Simulation summary

## polar orthorhombic (Pca21) Hf0.5Zr0.5O2 with Bi on 12.5% of the cation sites and compensating vacancies on 3.12% of the O sites, stress-free, one quasi-random Hf14Zr14Bi4O62 cell, uniform polarization reversal with oxygen crossing the cation planes, through Pbcm
DFT (LDA) results
remark: not checked against measurements
ΔE_sw (switching barrier): 151.3 meV per formula unit
E_reversed − E_initial (dopants fixed in place): 25.6 meV per formula unit
P_sp (half the switching charge along c): 70.1 μC/cm2

## amorphous oxide with a metal composition of In:Ga:Zn = 5:1:3, O atom (bonded to 4 In; 3.64 Å from the defect) at an O vacancy holding one H (charge +1; as H on metal; the missing O was bonded to 2 In and 2 Zn; nearest metals Zn at 1.7 Å, In at 2.5 Å, In at 2.7 Å, Zn at 2.8 Å and Ga at 3.1 Å)
HSE06 on r²SCAN geometries results
remark: such values missed their lab check; a learned potential made the glass; includes a lasting rearrangement of the glass; the sign means little, as η is near 1
¹⁷O QCC (C_Q): 1.25 MHz

## O-loss channel forming MoOClI⁻ in DEA to gaseous MoO2ClI
ωB97M-V//ωB97X-D3(BJ) results
remark: not checked against measurements; unsure, as CCSD(T) disagrees
minimum energy thermochemically required for the reaction at 0 K: 3.35 eV

## bare Ru(0001) surface, tricarbonyl(trimethylenemethane)ruthenium adsorbed on a full inhibitor layer of butanethiol (bound by BuSH → C4H9S* + ½ H2; 5.7 per nm²), less one molecule per cell,, 1.57 nm² cell, gas at 10 Pa
transition-state theory on rev-vdW-DF2//r²SCAN+rVV10 results
remark: not checked against measurements; the adsorbed precursor has a lower state, perhaps behind a barrier; with estimated vibrations
log10 of the equilibrium fractional coverage by the intact molecule at 250 °C, ignoring reactions: -10.0

## CuAu-I ordered In0.5Ga0.5As, Zn_i diffusion, an ordered alloy, path: the lowest for long-range travel within one plane, charge +2
DFT-r2SCAN results
remark: a rival form or path lies close; not checked against measurements
E_m(ΔV/V_0 = -1.5%, hydrostatic strain): 0.702 eV
E_m(ΔV/V_0 = +1.5%, hydrostatic strain): 0.749 eV
hopping barrier for (001) biaxial strain of -2%: 0.676 eV
hopping barrier for (001) biaxial strain of +2%: 0.743 eV
migration energy at -1% strain under uniaxial stress along [100] of the tetragonal cell, most favorable orientation: 0.713 eV
migration energy at +1% strain under uniaxial stress along [100] of the tetragonal cell, most favorable orientation: 0.731 eV

## the gas-phase reaction ScCp2Cl → ScCp2 + Cl
PBE0-D3(BJ) results
remark: not checked against measurements
reaction enthalpy at 298 K: 480.9 kJ/mol
reaction entropy at 298 K and 1 bar: 151 J/(mol K)

## gas-phase dissociation La(SMe)3⁺ → La(SMe)2 + SMe⁺
ωB97M-V//ωB97X-D3(BJ) results
remark: not checked against measurements
0 K dissociation energy: 5.37 eV

## RuAl(110) + 1.0 Cl/nm² (adsorbed on the bare surface), removal of one surface atom as Ru(g), 1.00 nm² cell
r²SCAN+rVV10 results
remark: not checked against measurements; an upper bound; r2SCAN+rVV10's magnetism here may be an artefact
energy of removal at the most favourable site found, using surface ligands where any are needed: 7.10 eV

## gas-phase reaction SiH3(NsBu2) → SiH(NsBu2) + H2
transition-state theory on ωB97M-V//PBE0-D3(BJ) results
remark: not checked against measurements
log10 k_uni (s⁻¹) in the high-pressure limit at 200 °C: -14.5
log10 k_uni (s⁻¹) in the high-pressure limit at 300 °C: -9.6
log10 k_uni (s⁻¹) in the high-pressure limit at 400 °C: -6.2

## low-density a-InGaZnO4 (ρ = 5.24 g/cm³), Ga atom (bonded to 5 O at 1.85 to 2.05 Å), defect-free, quenched sample 1
r²SCAN with semicore states results
remark: such values missed their lab check; a learned potential made the glass; the sign means little, as η is near 1
⁷¹Ga C_Q: 9.2 MHz

## Heusler Cu2HfAl [Fm-3m], r2SCAN structure
PBEsol + Boltzmann transport with a constant relaxation time results
remark: the same calculation in r2SCAN missed its lab check on Hall coefficients for a constant mean free path
ordinary low-field Hall coefficient R_H at 295 K (negative for electrons): -2.25 ×10⁻¹⁰ m³/C

## 4H-SiC [P63mc], F on C's site next to interstitial O, 4H polytype, charge 0, spin 1/2, on the quasi-cubic site of C, about Cs symmetry, nucleus: F with 2 Si at 1.77 Å, part of the defect, 1.77 Å from the atom with the most spin
DD-PBE0 on HSE06 geometries results
remark: probably depends on the cell's size
¹⁹F isotropic hyperfine interaction A_iso: 548 MHz
b(¹⁹F) in A∥ = a + 2b: 10.4 MHz
integrated spin magnetization in the atom's Voronoi volume: 0.019 electrons

## t-phase HfO2 (P42/nmc) with 12.5% Al (cation-site basis) and 3.12% compensating O vacancies (O-site basis), clamped to the polar phase's (111) plane at -2% biaxial strain, in its own lowest orientation, one quasi-random Hf28Al4O62 cell
DFT-r2SCAN results
remark: not checked against measurements; the tetragonal cell is distorted, and is tetragonal only on average
ε_∞ (mean): 4.46

## two-step (AB) thermal ALD of Mo on single-crystal Mo(110), A = MoO2I2, B = H2, doses: 10 Pa for 2 s then 100 Pa for 10 s, with 5 s purges
a mean-field microkinetic model on r²SCAN+rVV10//rev-vdW-DF2 (worse than guessing on published processes) results
remark: this model missed its lab check; saturation is unsure, as dense layers rebuild the surface; no growth of Mo, with solid MoO2 favoured; that may be false, as this functional puts deposition too far uphill
net number of Mo atoms deposited per unit area per cycle at 100 °C: 0.00 atoms/nm²
net number of Mo atoms deposited per unit area per cycle at 400 °C: 0.00 atoms/nm²

## polar orthorhombic (Pca21) Hf0.5Zr0.5O2 with Ga on 6.25% of the cation sites and compensating vacancies on 1.56% of the O sites, clamped to the polar phase's (111) plane at +2% biaxial strain, in its own lowest orientation, one quasi-random Hf15Zr15Ga2O63 cell
r²SCAN+rVV10 results
remark: not checked against measurements
calculated bandgap (counting any defect levels): 3.93 eV

## electron-impact ion-pair formation from gas-phase ZnH(SH) giving Zn(SH)⁺ and H⁻
PBE0-D3(BJ)//ωB97X-D3(BJ) results
remark: not checked against measurements
minimum energy thermochemically required for the reaction at 0 K: 10.80 eV

## 6-cation-layer free-standing (0001) slab of hexagonal wurtzite AlN (P63mc), 2×2 cell, with 3 × (NH2⁻ added on the positive face and H⁺ added on the negative face) per 33 Å² cell
one-shot HSE06 on r²SCAN+rVV10 orbitals and geometries results
remark: not checked against measurements; sensitive to the arrangement of H; the k-mesh can miss a band edge
IP of the P+ surface: 5.57 eV
IP (P⁻ surface): 4.01 eV
EA (positive polar face): 2.37 eV
electron affinity χ of the negatively poled surface: 0.82 eV
calculated bandgap (counting any surface states): 3.20 eV

## the reaction CH3N(CH)N* → CH3NN* + CH* on Pt(111)
harmonic transition-state theory on rev-vdW-DF2 results
remark: this method missed its lab check on barriers
log₁₀ of the forward rate constant k_f (s⁻¹) at 200 °C: 6.3
log₁₀ of the forward rate constant k_f (s⁻¹) at 300 °C: 7.7
log₁₀ of the forward rate constant k_f (s⁻¹) at 400 °C: 8.6
log10 k_b (s⁻¹ per site, unit coverages) at 300 °C: -0.1

## a bilayer of PtSSe (S-Pt-Se from the bottom) on H-MoTe2 in AbA BaC stacking, sites lettered from the bottom, anions in capitals, strained to a common lattice
rev-vdW-DF2 results
remark: not checked against measurements
potential step (top vacuum minus bottom vacuum): 331.2 mV
rigid-layer shear (C) mode frequency: 15.8 cm^-1
rigid-layer breathing mode frequency: 28.3 cm^-1

## Ti substituting for Sc at the Σ3 (112)[1-10] symmetric tilt grain boundary in L1_2 Al3Sc, one solute atom per 1.64 nm²
RPBE results
remark: not checked against measurements; the cut leaves faces that lie above the crystal's plain ones
change in ideal work of separation per segregant atom, Rice-Wang thermodynamic model, segregant at its most favourable site on either fracture surface (negative if embrittling): 0.10 eV

## the gas-phase reaction GeH3Ph → GeH3 + Ph
a collision-limit estimate on r²SCAN-D4//PBE0-D3(BJ) results
remark: not checked against measurements
log10 of an upper bound on the high-pressure rate constant in s⁻¹ at 200 °C: -18.9
log10 of an upper bound on the high-pressure rate constant in s⁻¹ at 300 °C: -12.5
log10 of an upper bound on the high-pressure rate constant in s⁻¹ at 400 °C: -8.0

## Pca2_1 Hf0.5Zr0.5O2 (011) slab in vacuum (10 cation layers), polar axis c, Hf and Zr in alternate planes, bare
LDA on r²SCAN+rVV10 geometries results
remark: not checked against measurements; includes the effect of the field from its faces' net charge; it may have no barrier to the lower form; only metastable
slab energy in excess of the bulk crystal divided by the total area of both surfaces: 2.090 J/m²
excess energy over the monoclinic bulk crystal (space group P21/c): 532.3 meV per cation

## isolated neutral Te–Pt atom pair, lowest electronic state found, relative to the separate atoms
scalar-relativistic Hartree-Fock results
remark: not checked against measurements; lacks spin-orbit coupling, which matters here
pair potential V(r) at r = 2 Å: 1.569 eV
pair potential V(r) at r = 2.2 Å: -0.470 eV

## electron-impact cracking of GeCl(NH2)3 gas to Ge(NH2)3⁺ + Cl + 2e⁻
PBE0-D3(BJ)//ωB97X-D3(BJ) results
remark: not checked against measurements
minimum energy thermochemically required for the reaction at 0 K: 10.28 eV

## O(ads) on bare TiC(100), atomic adsorption, coverage 0.82 per nm²
r²SCAN+rVV10 in VASP results
remark: this method missed its lab check
adsorption energy, defined as E(adsorbate/surface) − E(surface) − E(free adsorbate): -5.33 eV
energy of adsorption from half an isolated O2 molecule: -2.52 eV

## cubic Dy2O3, phosphorus replacing oxygen (P_O), with chemical potentials relative to the elements of 0 eV for P and 0 eV for O
r²SCAN with HSE06 band edges results
remark: an unsure finite-size correction; the guest's 4f shell is frozen; not checked against measurements
energy of formation for net charge +5 with the electron chemical potential at the VBM: -5.55 eV
energy of formation for net charge +4 with the electron chemical potential at the VBM: -2.80 eV

## O interstitial in a TaN(001)/amorphous Al2O3/TaN(001) stack, 1.8 Å from the electrode's outer plane at interface 2, 8.0×10¹³ per cm²
LAK results
remark: one site in one model; unstable Bader basins
Bader charge transfer from defect to electrode, in electrons gained by the electrode: -0.42
Bader partial charge of O: -1.63 e

## AlAs [F-43m], cleavage on the (110) plane
DFT-r2SCAN results
remark: this method missed its lab check; leaves out plastic flow and lattice trapping
Griffith fracture toughness K_Ic (min. over crack front orientations): 0.439 MPa m^0.5
highest mode-I Griffith critical stress intensity K_G among all crack-front directions: 0.473 MPa m^0.5

## Si3N4 (amorphous, surface NH2: 4.3 nm⁻², surface NH: 4.3 nm⁻²), band of the symmetric N-H stretch of weakly hydrogen-bonded NH2 bonded to Si (one mode per cell), 1.2 nm² cell
rev-vdW-DF2 results
remark: not checked against measurements; one small patch, and a learned potential made the glass
IR band intensity per simulation cell (electric field along the surface normal): 7.8 km/mol

## breakdown of IrH(PF3)3 already adsorbed on iridium (111) into IrH(PF3)2* and PF3*
rev-vdW-DF2 results
remark: this method missed its lab check; the saddle is mainly another motion than the bond's breaking
activation energy (E_a) relative to the adsorbed reactant state: 0.04 eV

## gas-phase reaction TaCl4(NHiPr) → TaHCl4 + HN=CMe2
ωB97M-V//PBE0-D3(BJ) results
remark: not checked against measurements
reaction enthalpy at 298 K: 191.5 kJ/mol
free energy change ΔG for the reaction at 298 K, 1 bar: 139 kJ/mol
free energy change ΔG for the reaction at 500 K, 1 bar: 102 kJ/mol
free energy change ΔG for the reaction at 700 K, 1 bar: 65 kJ/mol

## the bcc W(001) / 14.9 O atoms per nm² / bcc W(001) junction, listed from the bottom up, close-packed rows parallel
DFT-r2SCAN results
remark: an idealized interface
q_Bader(O), interlayer average: -1.22 e
minimum O-W distance: 2.01 angstrom